{"formula": "aqueous [Sc(NO3)(OH)(H2O)4]⁺", "case": "distorted pentagonal bipyramidal, singlet, ligand bound by 2 O; ligand, in any protonation state: nitrate", "xc": "ωB97M-V/SMD//B3LYP-D4 with no outer waters", "Sc–ligand Wiberg bond order (O donor)": 0.28, "WBI(Sc–OH)": 0.90, "smallest WBI between Sc and a coordinated water molecule": 0.28, "highest WBI among the Sc–H2O bonds": 0.33}